Simulation summary

crystal	space group	case	method	remark	result
β-Si3N4	-	germanium on the silicon site neighboring phosphorus on the silicon site, total spin moment of 1 μB in the 0 charge state and 0 μB in the -1 charge state, with a metastable structure in the -1 charge state	HISS + one-dimensional multiphonon theory with HSE06 coupling	one charge is never the lowest (negative U); near or past the s-wave limit, so it only shows fast capture; such values missed their lab check badly, and real capture can be far faster	electron capture cross-section σ_n at 300 K via direct multiphonon emission, defect charge q = 0 before capture 7.6e-14 cm²
wurtzite AlN	P6_3mc, hexagonal	antisite aluminum on the nitrogen sublattice, overall spin moment 3 μB when the defect charge is +1, 2 μB when it is 0	DD-r2SCAN + one-dimensional multiphonon theory with HSE06 coupling	the carrier changes its orbital on the way; from an extrapolated curve; other routes probably dominate; such values missed their lab check badly, and real capture can be far faster	electron capture cross-section σ_n at 300 K via direct multiphonon emission, defect charge q = +1 before capture 4.9e-21 cm²
hexagonal GaN	-	fluorine in an interstitial position neighboring hydrogen in an interstitial position, total spin moment of 1 μB in the +1 charge state and 0 μB in the 0 charge state, with a metastable structure in the 0 charge state	DD-r2SCAN + one-dimensional multiphonon theory with HSE06 coupling	the same atoms are lower as another defect; other routes probably dominate; such values missed their lab check badly, and real capture can be far faster	electron capture cross-section σ_n at 300 K via direct multiphonon emission, defect charge q = +1 before capture 1.4e-19 cm²
monoclinic HfO2	-	fluorine on the oxygen site neighboring titanium on the hafnium site, O site surrounded by 3 Hf atoms averaging 2.08 Å away, m_tot(q = 0) = 1 μB, m_tot(q = -1) = 2 μB	HSE06 + one-dimensional multiphonon theory	such values missed their lab check badly, and real capture can be far faster	electron capture cross-section σ_n at 300 K via direct multiphonon emission, defect charge q = 0 before capture 1.6e-14 cm²; electron capture cross-section σ_n at 150 K via direct multiphonon emission, defect charge q = 0 before capture 2.5e-14 cm²; electron capture cross-section σ_n at 450 K via direct multiphonon emission, defect charge q = 0 before capture 1.2e-14 cm²; electron trapping coefficient at 300 K via direct multiphonon emission, trap charge state 0 prior to capture 1.5e-07 cm³/s; activation energy of the electron capture cross-section near 300 K, charge state 0 -0.02 eV